Calculated properties

Compound, Case, Method, Remark, Result
Ru adatom on P-precovered Ru(0001) (5.9 P/nm²), 1.02 nm² cell, rev-vdW-DF2, the surface itself rearranges, net Bader charge on the adsorbate 0.11 e; work function change on adsorption -0.25 eV; highest harmonic wavenumber of the adsorbate 193 cm-1
CH3C(CH3)N on Mo(110), -, rev-vdW-DF2, -, net Bader charge on the adsorbate -0.98 e; work function change on adsorption (one adsorbate per 1.12 nm²) -0.47 eV; highest harmonic wavenumber of the adsorbate 3017 cm-1